Computed values

Q: What does r²SCAN+rVV10 shifted to the HSE06 gap give for MgNdCsTe3 in Cmcm?
A: The refractive index n_a at 589 nm is 2.83, the refractive index n_b at 589 nm is 2.54 and the n_c(589 nm) is 2.71.

Task: estimate the r²SCAN result for Na3H5Se4O16 in P-1.
Answer: stiffness matrix element C24 2.6 GPa, stiffness matrix element C25 5.7 GPa, stiffness matrix element C26 0.4 GPa, stiffness matrix element C34 5.0 GPa, stiffness matrix element C35 5.0 GPa and stiffness matrix element C36 0.6 GPa

Task: estimate the r²SCAN+rVV10 result for UY2K2S6 in C2/m.
Answer: unsigned on-site spin magnetic moment (U, w/ SOC) 1.77 μB

Q: What does r²SCAN give for GaZr2 in I4/mcm?
A: The magnitude of the Ga quadrupole coupling constant is 30.9 MHz and the highest Ga NQR frequency is 15.5 MHz.

Q: What does r²SCAN give for RuSc6Te2 in P-62m?
A: The formation enthalpy is -0.79 eV atom⁻¹.

Q: What does r²SCAN+rVV10 give for La2SnAs in Cmcm?
A: The ε_2 at 0.5 eV excluding the intraband (Drude) term is 17, the ε_2 at 0.75 eV excluding the intraband (Drude) term is 14, the ε_2 at 1 eV excluding the intraband (Drude) term is 14, the ε_2 at 1.25 eV excluding the intraband (Drude) term is 15, the ε_2 at 1.5 eV excluding the intraband (Drude) term is 8.2 and the ε_2 at 2 eV excluding the intraband (Drude) term is 11.

Q: What does r²SCAN give for Li2MnNpO6 in R3?
A: The V/N is 10.3 Å^3/atom.

Q: What does r²SCAN give for CaMn6P4 in P-6m2?
A: The log-log slope of magnetic moment versus volume is 1.03 and the hydrostatic bulk modulus is 65.0 GPa.

Q: What does r²SCAN give for PtV2Ti in P4_2/mmc?
A: The mean Bader charge on titanium atoms is 1.09 e, the mean Bader charge on vanadium atoms is 0.68 e and the mean Bader charge on platinum atoms is -2.44 e.

Q: What does r²SCAN+rVV10 give for ordered FrI0.25Cl0.75 in Cmmm?
A: The electron effective mass m* is 0.35 mₑ.

Q: What does r²SCAN give for AgNa5Si2S7 in C2/c?
A: The avg. Bader vol. (Na) is 9.9 Å³, the avg. Bader vol. (Ag) is 24.8 Å³, the avg. Bader vol. (Si) is 5.8 Å³ and the avg. Bader vol. (S) is 34.3 Å³.

Task: estimate the r²SCAN+U result for O'3-NaNiO2 in C2/m.
Answer: mean Bader charge on sodium atoms 0.86 e, mean Bader charge on nickel atoms 1.43 e and mean Bader charge on oxygen atoms -1.14 e

Task: estimate the r²SCAN+rVV10 result for GaRhCaBa in R3m.
Answer: CIELAB lightness L* 76, CIELAB red-green coordinate a* 0.00, b* value 0.00 and C*_ab 0.00

Q: What does r²SCAN give for MnLaC2 in Amm2?
A: The worst-axis resistivity scaling figure of merit ρ_0 × λ is 58.8 ×10⁻¹⁶ Ω m² and the transport spin polarization is -19 %.

Q: What does r²SCAN+rVV10 give for YbCa3Sb3 in Cc?
A: The Yb 5d PDOS per atom integrated over occupied states is 2.0, the Yb 4f PDOS per atom integrated over occupied states is 13.6, the Yb 4f-band center vs. E_F (occupied states) is -0.89 eV, the Sb 5s PDOS per atom integrated over occupied states is 1.6, the Sb 5s-band center vs. E_F (occupied states) is -8.42 eV and the Sb 5p PDOS per atom integrated over occupied states is 4.5.

Q: What does r²SCAN+SOC give for Li5NaCl6 in C2/m?
A: The energy separation of the spin-split valence bands is 0.00 meV, the spin-splitting parameter α of the valence band is 0.00 eV Å, the conduction-band spin splitting Δ_c is 0.00 meV and the SOC-induced spin-splitting parameter α (conduction band) is 0.00 eV Å.